{"formula": "FeCoNi3(1 1 0)", "sg": "#107", "case": "6.9 Å slab", "xc": "TM", "net magnetic moment μ [Bohr magnetons per atom]": 1.33}
{"formula": "Mg2VI6", "sg": "#12", "case": "sheet, 1 monolayer", "xc": "HSE06+D3(BJ)", "net magnetic moment μ [Bohr magnetons per atom]": 0.33}
{"formula": "SrMnRhGe2", "case": "(100) film, approx. thickness 8 Å, Ti instead of the outermost Mn", "xc": "HSE", "net magnetic moment μ [Bohr magnetons per atom]": 0.48}
{"formula": "MnFeHfSi2", "sg": "I-4m2", "xc": "DFT-LDA", "net magnetic moment μ [Bohr magnetons per atom]": 0.55}
{"formula": "Pt3Ni", "sg": "Pmmm", "case": "(110) surface, 6.6 Å film", "xc": "HSE12", "net magnetic moment μ [Bohr magnetons per atom]": 0.70}
{"formula": "VFe2C", "sg": "Pna21", "xc": "r2SCAN+rVV10", "remark": "doubtful", "net magnetic moment μ [Bohr magnetons per atom]": 0.85}
{"formula": "Ti2FeCoSb2", "sg": "I-42d", "case": "(110) surface, 4.1 Å film", "xc": "WC", "net magnetic moment μ [Bohr magnetons per atom]": 0.13}
{"formula": "Fe3Co2Pt(10-10)", "sg": "#164", "case": "14.0 Å slab", "xc": "HSE", "remark": "doubtful: the cells may differ in a second way, such as a distortion that only some of them made, so their differences needn't come from the stated change", "net magnetic moment μ [Bohr magnetons per atom]": 2.33}
{"formula": "CoAl5(11-20)", "sg": "#164", "case": "8.4 Å slab", "xc": "r²SCAN", "net magnetic moment μ [Bohr magnetons per atom]": 0.17}
{"formula": "USb", "sg": "Pm-3m", "xc": "MGGAC", "net magnetic moment μ [Bohr magnetons per atom]": 1.50}
{"formula": "VIn3O6", "sg": "#146", "xc": "r²SCAN", "net magnetic moment μ [Bohr magnetons per atom]": 0.20}
{"formula": "La2FeCoO6", "sg": "R-3", "case": "(11-20) surface, 5.4 Å film", "xc": "HSE", "net magnetic moment μ [Bohr magnetons per atom]": 0.70}
{"formula": "ZrTiAg", "case": "(101) film, approx. thickness 10 Å, Au instead of the outermost Ag", "xc": "HSE", "net magnetic moment μ [Bohr magnetons per atom]": 0.17}
{"formula": "1T-vanadium(II) bromide", "case": "sheet, 1 monolayer", "xc": "r2SCAN+D3(BJ)", "remark": "not the ground state", "net magnetic moment μ [Bohr magnetons per atom]": 1.00}
{"formula": "CsNpCuS3", "sg": "#63", "xc": "PBEsol+SOC", "net magnetic moment μ [Bohr magnetons per atom]": 0.44}
{"formula": "GdLa2O3", "case": "(10-10) film, thickness t ≈ 9 Å (ordered-cell indices), Lu substitution at the outermost La sites", "xc": "HSE", "net magnetic moment μ [Bohr magnetons per atom]": 1.23}
{"formula": "Ni7Cu2(10-10)", "sg": "#189", "case": "5.9 Å slab", "xc": "HSE", "net magnetic moment μ [Bohr magnetons per atom]": 0.70}
{"formula": "Mn4RhCo3(1 0 0)", "sg": "#139", "case": "10.1 Å slab", "xc": "HSE", "net magnetic moment μ [Bohr magnetons per atom]": 2.68}
{"formula": "DySI", "sg": "#59", "case": "sheet, 1 monolayer", "xc": "HSE06+D3(BJ)", "remark": "not the ground state", "net magnetic moment μ [Bohr magnetons per atom]": 1.67}
{"formula": "ErCoSi2(0 0 1)", "sg": "#63", "case": "3.9 Å slab", "xc": "GGA-PBEsol", "net magnetic moment μ [Bohr magnetons per atom]": 0.59}
{"formula": "Tm2Pd2In", "sg": "#127", "xc": "HSE", "net magnetic moment μ [Bohr magnetons per atom]": 0.81}
{"formula": "NiTa2O6", "sg": "P42/mnm", "case": "(001) surface, 9.0 Å film", "xc": "r²SCAN", "net magnetic moment μ [Bohr magnetons per atom]": 0.22}
{"formula": "La3Co2Ni4(0 1 0)", "sg": "#12", "case": "5.9 Å slab", "xc": "HSE", "net magnetic moment μ [Bohr magnetons per atom]": 0.49}
{"formula": "CmPd3(1 1 1)", "sg": "#221", "case": "9.4 Å slab", "xc": "r²SCAN", "remark": "not the ground state", "net magnetic moment μ [Bohr magnetons per atom]": 1.77}